Task: estimate the PBEsol result for the (10-10) face of Ti3Co2Cu in P-3m1, trigonal (t_film = 10.9 Å).
Answer: density of states within about 0.2 eV of the Fermi level 1.152 states/eV per atom and largest spin moment on one atom 0.000 μB